Computed values

FrHTe (No. 38)
functional: hybrid DFT (HSE06)
calculated E_g: 1.2 eV

Sr₆N₃ClF₂ (No. 164)
functional: hybrid DFT (HSE06)
calculated E_g: 2.6 eV

Al₂SeS₂ (No. 12)
functional: r²SCAN+rVV10
calculated E_g: 2.5 eV

ScRhSn₄ (No. 140)
functional: DFT (r2SCAN)
calculated E_g: 0.0 eV

Al2GeO5 (Pnnm)
functional: hybrid DFT (HSE06)
calculated E_g: 5.7 eV

Ba₂CeTa₂N₆ (No. 139)
functional: hybrid DFT (HSE06)
calculated E_g: 1.6 eV

KLi₆RuO₆ (No. 166)
functional: hybrid DFT (HSE06)
calculated E_g: 3.3 eV

KLu5S8 (C2/m)
functional: hybrid DFT (HSE06)
calculated E_g: 3.0 eV

Ba₃TeO₄Cl₂ (No. 38)
functional: hybrid DFT (HSE06)
calculated E_g: 4.7 eV

Ag₅Cl₂F₃ (No. 12)
functional: DFT (r2SCAN)
calculated E_g: 0.6 eV

La₈As₃SeS₄ (No. 166)
functional: r²SCAN+rVV10
calculated E_g: 0.0 eV

Ti₄Pd₁₅Au (No. 123)
functional: DFT (r2SCAN)
calculated E_g: 0.0 eV